DFT results

Within ωB97X-D3(BJ), the gas-phase oxidative addition Mo(EtCp)2 + CH3CH2I → Mo(C2H5)(EtCp)2I is found to have a C···I distance for the cleaved bond in the product of 3.26 Å, a Mayer bond index for the cleaved C-I bond in the product of 0.00, a length of the newly formed Mo–C bond in the product of 2.23 Å, a Mayer bond order (MBO) of the newly formed Mo–C bond in the product of 0.94, a length of the newly formed Mo–I bond in the product of 2.78 Å and a Mayer bond order (MBO) of the newly formed Mo–I bond in the product of 0.96.
Within ωB97X-D3(BJ), the reactant complex of the gas-phase oxidative addition Rh(MeCp) + CH3CH2I → Rh(C2H5)(MeCp)I (triplet) is found to have a C–I separation for the bond that undergoes scission in the reaction of 2.14 Å, a Mayer bond index of the C-I bond that the reaction cleaves of 0.99, a r(Rh–C) for the bond made in the reaction of 3.78 Å, a rhodium-carbon bond order from Mayer analysis for the bond that the reaction forms of 0.02, a r(Rh–I) for the bond made in the reaction of 2.59 Å and a rhodium-iodine bond order from Mayer analysis for the bond that the reaction forms of 0.59.
Within ωB97X-D3(BJ), the gas-phase oxidative addition Rh(EtCp)(CO) + CH3CH2I → Rh(C2H5)(EtCp)I(CO) is found to have a C···I distance for the cleaved bond in the product of 3.28 Å, a Mayer bond index for the cleaved C-I bond in the product of 0.00, a length of the newly formed Rh–C bond in the product of 2.09 Å, a Mayer bond order (MBO) of the newly formed Rh–C bond in the product of 0.91, a length of the newly formed Rh–I bond in the product of 2.61 Å and a Mayer bond order (MBO) of the newly formed Rh–I bond in the product of 0.92.
the oxidative addition reaction IrCl3 + CH3CH2I → Ir(C2H5)Cl3I in the gas phase was studied in ωB97X-D3(BJ) (remark: the path may end in a higher isomer of the product), where its C···I distance for the cleaved bond in the product equals 4.17 Å, its Mayer bond index for the cleaved C-I bond in the product equals 0.03, its length of the newly formed Ir–C bond in the product equals 2.03 Å, its Mayer bond order (MBO) of the newly formed Ir–C bond in the product equals 0.87, its length of the newly formed Ir–I bond in the product equals 2.56 Å and its Mayer bond order (MBO) of the newly formed Ir–I bond in the product equals 0.96.